cleavage of iodine from surface-bound SiFI2, with SiFI and I both staying adsorbed, on NiSi2(111) terminated by silicon by harmonic transition-state theory on optB88-vdW//rev-vdW-DF2 (remark: the same calculation in rev-vdW-DF2 missed its lab check on barriers) => log10 of the forward rate constant in s⁻¹ (200 °C) 5.6, log10 of the forward rate constant in s⁻¹ (300 °C) 6.8, log10 of the forward rate constant in s⁻¹ (400 °C) 7.7, log10 of the backward rate constant in s⁻¹ (300 °C, per site at unit coverages) 6.2
AlH2–N(CH3)3 bond cleavage in adsorbed AlH2(N(CH3)3), leaving AlH2* and N(CH3)3*, on the Al/Rh-terminated (110) surface of RhAl by harmonic transition-state theory on optB88-vdW//rev-vdW-DF2 (remark: the same calculation in rev-vdW-DF2 missed its lab check on barriers) => log10 of the forward rate constant in s⁻¹ (200 °C) 5.9, log10 of the forward rate constant in s⁻¹ (300 °C) 7.2, log10 of the forward rate constant in s⁻¹ (400 °C) 8.2, log10 of the backward rate constant in s⁻¹ (300 °C, per site at unit coverages) 8.6
dissociation step *CHNH → *CH + *NH on the (110) facet of NiAl terminated by both Al and Ni by harmonic transition-state theory on rev-vdW-DF2 (remark: this method missed its lab check on barriers) => log10 of the forward rate constant in s⁻¹ (200 °C) 4.2, log10 of the forward rate constant in s⁻¹ (300 °C) 5.8, log10 of the forward rate constant in s⁻¹ (400 °C) 6.9, log10 of the backward rate constant in s⁻¹ (300 °C, per site at unit coverages) 2.2
the reaction IrCl(CO)3* + SiI3* → Ir(CO)3* + SiClI3* on Si-terminated IrSi(011) (axes b < a < c) by harmonic transition-state theory on r2SCAN+rVV10//rev-vdW-DF2 (remark: the same calculation in rev-vdW-DF2 missed its lab check on barriers; further bonds break past the saddle) => log10 of the forward rate constant in s⁻¹ (200 °C, per site at unit coverages) -2.2, log10 of the forward rate constant in s⁻¹ (300 °C, per site at unit coverages) 0.3, log10 of the forward rate constant in s⁻¹ (400 °C, per site at unit coverages) 2.2, log10 of the backward rate constant in s⁻¹ (300 °C, per site at unit coverages) 10.7
Br loss from SiBrI* to give SiI* and Br* on the Si-terminated (10-11) facet of hexagonal-phase MoSi2 by harmonic transition-state theory on r2SCAN+rVV10//rev-vdW-DF2 (remark: the same calculation in rev-vdW-DF2 missed its lab check on barriers; the surface itself rearranges) => log10 of the forward rate constant in s⁻¹ (200 °C) 9.5, log10 of the forward rate constant in s⁻¹ (300 °C) 9.9, log10 of the forward rate constant in s⁻¹ (400 °C) 10.3, log10 of the backward rate constant in s⁻¹ (300 °C, per site at unit coverages) 4.8
MoO2NCl* → MoO2Cl* + N* on the Mo/N-terminated β-Mo2N(001) surface by harmonic transition-state theory on r2SCAN+rVV10//rev-vdW-DF2 (remark: the same calculation in rev-vdW-DF2 missed its lab check on barriers) => log10 of the forward rate constant in s⁻¹ (200 °C) 3.3, log10 of the forward rate constant in s⁻¹ (300 °C) 5.0, log10 of the forward rate constant in s⁻¹ (400 °C) 6.3, log10 of the backward rate constant in s⁻¹ (300 °C, per site at unit coverages) 3.3
scission of surface-bound CH3CO into surface-bound CH3 and CO on Co(0001) by harmonic transition-state theory on RPBE//rev-vdW-DF2 => log10 of the forward rate constant in s⁻¹ (200 °C) 5.6, log10 of the forward rate constant in s⁻¹ (300 °C) 7.1, log10 of the forward rate constant in s⁻¹ (400 °C) 8.1, log10 of the backward rate constant in s⁻¹ (300 °C, per site at unit coverages) 0.9
the reaction CH3NCH2* → CH3NCH* + H* on Si-terminated HfSi(210) (axes b < c < a) by harmonic transition-state theory on optB88-vdW//rev-vdW-DF2 (remark: the same calculation in rev-vdW-DF2 missed its lab check on barriers) => log10 of the forward rate constant in s⁻¹ (200 °C) 8.2, log10 of the forward rate constant in s⁻¹ (300 °C) 9.1, log10 of the forward rate constant in s⁻¹ (400 °C) 9.8, log10 of the backward rate constant in s⁻¹ (300 °C, per site at unit coverages) 8.5, log10 of the reaction probability per collision from the gas (300 °C) 0.0
the reaction Ru(C2H5)* + H* → Ru* + C2H6* on Ru(10-11) by harmonic transition-state theory on rev-vdW-DF2 (remark: this method missed its lab check on barriers; the saddle is only one stage's, and another may be higher; DFT didn't follow the whole path) => log10 of the forward rate constant in s⁻¹ (200 °C, per site at unit coverages) 2.4, log10 of the forward rate constant in s⁻¹ (300 °C, per site at unit coverages) 4.3, log10 of the forward rate constant in s⁻¹ (400 °C, per site at unit coverages) 5.6, log10 of the backward rate constant in s⁻¹ (300 °C, per site at unit coverages) 9.6
the reaction HCN* → CH* + N* on Si-terminated C54-TiSi2(111) by harmonic transition-state theory on rev-vdW-DF2 (remark: this method missed its lab check on barriers) => log10 of the forward rate constant in s⁻¹ (200 °C) 2.8, log10 of the forward rate constant in s⁻¹ (300 °C) 4.7, log10 of the forward rate constant in s⁻¹ (400 °C) 6.0, log10 of the backward rate constant in s⁻¹ (300 °C, per site at unit coverages) -3.2, log10 of the reaction probability per collision from the gas (300 °C) 0.0
*Ta(CH3)3Cl2 + *Al(CH3)2 → *Ta(CH3)3Cl + *Al(CH3)2Cl on Al-terminated Al3Ta(110) by harmonic transition-state theory on optB88-vdW//rev-vdW-DF2 (remark: the same calculation in rev-vdW-DF2 missed its lab check on barriers; an adsorbed state has a lower form, perhaps behind a barrier; only an estimate, as no saddle converged) => log10 of the forward rate constant in s⁻¹ (200 °C, per site at unit coverages) 8.7, log10 of the forward rate constant in s⁻¹ (300 °C, per site at unit coverages) 9.3, log10 of the forward rate constant in s⁻¹ (400 °C, per site at unit coverages) 9.8
decomposition of surface-bound CCHCHCCHCHCH2CO to surface-bound CCHCHCCHCHCHCO and hydrogen adatom on Rh(211) by harmonic transition-state theory on r2SCAN+rVV10//rev-vdW-DF2 (remark: the same calculation in rev-vdW-DF2 missed its lab check on barriers; the slab's lower magnetic state isn't used) => log10 of the forward rate constant in s⁻¹ (200 °C) 6.3, log10 of the forward rate constant in s⁻¹ (300 °C) 7.5, log10 of the forward rate constant in s⁻¹ (400 °C) 8.4, log10 of the backward rate constant in s⁻¹ (300 °C, per site at unit coverages) 4.6
reaction Al(CH3CH(CH2)CH3)(Me-amd)* → Al(CH3CH(CH2)CH3)* + Me-amd* on Al-terminated θ-CuAl2(001), Me-amd: N,N'-dimethylacetamidinate by harmonic transition-state theory on rev-vdW-DF2 (remark: this method missed its lab check on barriers; the saddle has no imaginary mode on a rigid slab; DFT didn't follow the whole path) => log10 of the forward rate constant in s⁻¹ (200 °C) 3.7, log10 of the forward rate constant in s⁻¹ (300 °C) 5.3, log10 of the forward rate constant in s⁻¹ (400 °C) 6.4, log10 of the backward rate constant in s⁻¹ (300 °C, per site at unit coverages) 5.7
reaction Al(CH3CH(CH2)CH3)(CH3)* → Al(CH3CH(CH2)CH3)* + CH3* on Al-terminated γ-TiAl(110) by harmonic transition-state theory on r2SCAN+rVV10//rev-vdW-DF2 (remark: the same calculation in rev-vdW-DF2 missed its lab check on barriers; the slab's lower magnetic state isn't used) => log10 of the forward rate constant in s⁻¹ (200 °C) 11.8, log10 of the forward rate constant in s⁻¹ (300 °C) 11.9, log10 of the forward rate constant in s⁻¹ (400 °C) 12.0, log10 of the backward rate constant in s⁻¹ (300 °C, per site at unit coverages) 11.1
reaction Rh(CH3C(O)CHC(CH2)O)(CO)2* → Rh(CO)2* + CH3C(O)CHC(CH2)O* on Si-terminated MnP-type RhSi(011) (axes b < a < c) by harmonic transition-state theory on optB88-vdW//rev-vdW-DF2 (remark: the same calculation in rev-vdW-DF2 missed its lab check on barriers; only an estimate, as no saddle converged) => log10 of the forward rate constant in s⁻¹ (200 °C) 12.4, log10 of the forward rate constant in s⁻¹ (300 °C) 12.5, log10 of the forward rate constant in s⁻¹ (400 °C) 12.5, log10 of the backward rate constant in s⁻¹ (300 °C, per site at unit coverages) 3.2
cleavage of fluorine from surface-bound SiClF3, with SiClF2 and F both staying adsorbed, on CoSi2(111) terminated by silicon by harmonic transition-state theory on rev-vdW-DF2 (remark: this method missed its lab check on barriers) => log10 of the forward rate constant in s⁻¹ (200 °C) 1.1, log10 of the forward rate constant in s⁻¹ (300 °C) 3.0, log10 of the forward rate constant in s⁻¹ (400 °C) 4.4, log10 of the backward rate constant in s⁻¹ (300 °C, per site at unit coverages) -0.8, log10 of the reaction probability per collision from the gas (300 °C) -10.8
the reaction CH2CHCH* + O* → CH2CCH* + OH* on Cu(111) by harmonic transition-state theory on rev-vdW-DF2 (remark: this method missed its lab check on barriers) => log10 of the forward rate constant in s⁻¹ (200 °C, per site at unit coverages) 3.3, log10 of the forward rate constant in s⁻¹ (300 °C, per site at unit coverages) 5.1, log10 of the forward rate constant in s⁻¹ (400 °C, per site at unit coverages) 6.4, log10 of the backward rate constant in s⁻¹ (300 °C, per site at unit coverages) 2.1
cleavage of hydrogen from surface-bound CH3C(C)CH2, with CH3C(C)CH and H both staying adsorbed, on Al3Ti(110) terminated by aluminum by harmonic transition-state theory on RPBE//rev-vdW-DF2 => log10 of the forward rate constant in s⁻¹ (200 °C) 1.7, log10 of the forward rate constant in s⁻¹ (300 °C) 3.8, log10 of the forward rate constant in s⁻¹ (400 °C) 5.4, log10 of the backward rate constant in s⁻¹ (300 °C, per site at unit coverages) 3.4
reaction OH* → H* + O* on Si-terminated ZrSi2(021) (axes c < a < b) by harmonic transition-state theory on RPBE//rev-vdW-DF2 => log10 of the forward rate constant in s⁻¹ (200 °C) 2.1, log10 of the forward rate constant in s⁻¹ (300 °C) 4.0, log10 of the forward rate constant in s⁻¹ (400 °C) 5.3, log10 of the backward rate constant in s⁻¹ (300 °C, per site at unit coverages) -0.8
CHCHCHC* → CHCHC* + CH* on the Si-terminated TiSi(210) surface (b < c < a) by harmonic transition-state theory on rev-vdW-DF2 (remark: this method missed its lab check on barriers) => log10 of the forward rate constant in s⁻¹ (200 °C) -3.8, log10 of the forward rate constant in s⁻¹ (300 °C) -0.8, log10 of the forward rate constant in s⁻¹ (400 °C) 1.3, log10 of the backward rate constant in s⁻¹ (300 °C, per site at unit coverages) 3.0
the reaction NH3* + O* → NH2* + OH* on Ni(111) by harmonic transition-state theory on r2SCAN+rVV10//rev-vdW-DF2 (remark: the same calculation in rev-vdW-DF2 missed its lab check on barriers; a lower minimum lies just before the saddle) => log10 of the forward rate constant in s⁻¹ (200 °C, per site at unit coverages) 5.3, log10 of the forward rate constant in s⁻¹ (300 °C, per site at unit coverages) 6.7, log10 of the forward rate constant in s⁻¹ (400 °C, per site at unit coverages) 7.6
reaction Ir(EtCp)(CO)* → Ir(CO)* + (EtCp)* on Ir(111) by harmonic transition-state theory on optB88-vdW//rev-vdW-DF2 (remark: the same calculation in rev-vdW-DF2 missed its lab check on barriers) => log10 of the forward rate constant in s⁻¹ (200 °C) 4.8, log10 of the forward rate constant in s⁻¹ (300 °C) 6.1, log10 of the forward rate constant in s⁻¹ (400 °C) 7.0, log10 of the backward rate constant in s⁻¹ (300 °C, per site at unit coverages) 9.2
bond scission in Ta(CH3OH)(NH2)* to give Ta(NH2)* and CH3OH* on the N-terminated ε-TaN(10-11) slab by harmonic transition-state theory on r2SCAN+rVV10//rev-vdW-DF2 (remark: the same calculation in rev-vdW-DF2 missed its lab check on barriers) => log10 of the forward rate constant in s⁻¹ (200 °C) 6.2, log10 of the forward rate constant in s⁻¹ (300 °C) 7.5, log10 of the forward rate constant in s⁻¹ (400 °C) 8.5, log10 of the backward rate constant in s⁻¹ (300 °C, per site at unit coverages) 6.4
the reaction HfNI* → HfN* + I* on Hf/N-terminated HfN(100) by harmonic transition-state theory on optB88-vdW//rev-vdW-DF2 (remark: the same calculation in rev-vdW-DF2 missed its lab check on barriers; the program warned about an electronic state; the saddle has no imaginary mode on a rigid slab; the saddle is mainly another motion than the bond's breaking) => log10 of the forward rate constant in s⁻¹ (200 °C) 7.6, log10 of the forward rate constant in s⁻¹ (300 °C) 8.5, log10 of the forward rate constant in s⁻¹ (400 °C) 9.0, log10 of the backward rate constant in s⁻¹ (300 °C, per site at unit coverages) 10.9
cleavage of one H atom from adsorbed CH3O to form HCHO* and H* on the Sc/Si termination of ScSi(010) (axes chosen so that c < a < b) by harmonic transition-state theory on optB88-vdW//rev-vdW-DF2 (remark: the same calculation in rev-vdW-DF2 missed its lab check on barriers) => log10 of the forward rate constant in s⁻¹ (200 °C) 0.6, log10 of the forward rate constant in s⁻¹ (300 °C) 2.6, log10 of the forward rate constant in s⁻¹ (400 °C) 4.0, log10 of the backward rate constant in s⁻¹ (300 °C, per site at unit coverages) 6.1
reaction cyclo[C(CH2CH3)CH2CH2CHCH]* → EtCpH* + H* on Ni-terminated δ-Ni2Si(100) (axes b < a < c), EtCpH: 1-ethylcyclopentadiene by harmonic transition-state theory on RPBE//rev-vdW-DF2 => log10 of the forward rate constant in s⁻¹ (200 °C) 10.5, log10 of the forward rate constant in s⁻¹ (300 °C) 10.8, log10 of the forward rate constant in s⁻¹ (400 °C) 11.1, log10 of the backward rate constant in s⁻¹ (300 °C, per site at unit coverages) 8.5
decomposition of surface-bound CH2CH to surface-bound CH2C and hydrogen adatom on Pt(111) by harmonic transition-state theory on r2SCAN+rVV10//rev-vdW-DF2 (remark: the same calculation in rev-vdW-DF2 missed its lab check on barriers) => log10 of the forward rate constant in s⁻¹ (200 °C) 10.3, log10 of the forward rate constant in s⁻¹ (300 °C) 10.8, log10 of the forward rate constant in s⁻¹ (400 °C) 11.2, log10 of the backward rate constant in s⁻¹ (300 °C, per site at unit coverages) 5.9
conversion of Al(N(CH3)2)Cl2(ad) to Al(N(CH3)2)Cl(ad) + Cl(ad) on the mixed Al/Ir termination of IrAl(110) by harmonic transition-state theory on rev-vdW-DF2 (remark: this method missed its lab check on barriers) => log10 of the forward rate constant in s⁻¹ (200 °C) 10.0, log10 of the forward rate constant in s⁻¹ (300 °C) 10.5, log10 of the forward rate constant in s⁻¹ (400 °C) 10.9, log10 of the backward rate constant in s⁻¹ (300 °C, per site at unit coverages) 9.8, log10 of the reaction probability per collision from the gas (300 °C) 0.0
surface reaction CCHCHCHC* + O* ⟶ CCHCHCC* + OH* on the Mo(110) slab by harmonic transition-state theory on r2SCAN+rVV10//rev-vdW-DF2 (remark: the same calculation in rev-vdW-DF2 missed its lab check on barriers) => log10 of the forward rate constant in s⁻¹ (200 °C, per site at unit coverages) -4.5, log10 of the forward rate constant in s⁻¹ (300 °C, per site at unit coverages) -1.4, log10 of the forward rate constant in s⁻¹ (400 °C, per site at unit coverages) 0.7, log10 of the backward rate constant in s⁻¹ (300 °C, per site at unit coverages) 4.3
*Al(N(CH3)2)2Cl → *Al(N(CH3)2)2 + *Cl on CoAl(110) (Al/Co termination) by harmonic transition-state theory on rev-vdW-DF2 (remark: this method missed its lab check on barriers; the barrier may be far too high, as the path may not begin at the reactant's lowest pose) => log10 of the forward rate constant in s⁻¹ (200 °C) 10.4, log10 of the forward rate constant in s⁻¹ (300 °C) 11.0, log10 of the forward rate constant in s⁻¹ (400 °C) 11.5, log10 of the backward rate constant in s⁻¹ (300 °C, per site at unit coverages) 10.4, log10 of the reaction probability per collision from the gas (300 °C) 0.0
reaction CH2NH* → CHNH* + H* on Ru/Si-terminated CsCl-type RuSi(110) by harmonic transition-state theory on r2SCAN+rVV10//rev-vdW-DF2 (remark: the same calculation in rev-vdW-DF2 missed its lab check on barriers) => log10 of the forward rate constant in s⁻¹ (200 °C) 7.2, log10 of the forward rate constant in s⁻¹ (300 °C) 8.3, log10 of the forward rate constant in s⁻¹ (400 °C) 9.1, log10 of the backward rate constant in s⁻¹ (300 °C, per site at unit coverages) 8.5, log10 of the reaction probability per collision from the gas (300 °C) 0.0
bond-breaking step that turns adsorbed Al(CH3)Cl into adsorbed Al(CH3) plus chlorine adatom on Al/Sc-terminated Al3Sc(111) by harmonic transition-state theory on optB88-vdW//rev-vdW-DF2 (remark: the same calculation in rev-vdW-DF2 missed its lab check on barriers) => log10 of the forward rate constant in s⁻¹ (200 °C) 10.8, log10 of the forward rate constant in s⁻¹ (300 °C) 11.2, log10 of the forward rate constant in s⁻¹ (400 °C) 11.4, log10 of the backward rate constant in s⁻¹ (300 °C, per site at unit coverages) 11.3